| formula | system | method | remark | ²⁷Al isotropic hyperfine coupling constant [MHz] | ²⁷Al dipolar hyperfine coupling b (A∥ = a_iso + 2b) [MHz] |
|---|---|---|---|---|---|
| sapphire (alumina) | Mn atom occupying an Al lattice site, charge -1, spin 5/2, about C3 symmetry, nucleus: Al with 6 O at 1.85 to 1.99 Å, 3.41 Å from the atom with the most spin, mean of 3 alike | DD-PBE0 on HSE06 geometries | the isotropic part lacks core polarization | 1.23 | 0.56 |
| aluminum nitride | complex formed by a S atom occupying a N lattice site and an O atom occupying a N lattice site, charge +1, spin 1/2, about C1 symmetry, nucleus: Al with 4 N at 1.87 to 1.89 Å, 5.01 Å from the atom with the most spin | PBEsol on HSE06 geometries | this charge is never the stable one; the isotropic part lacks core polarization | 36.9 | 1.67 |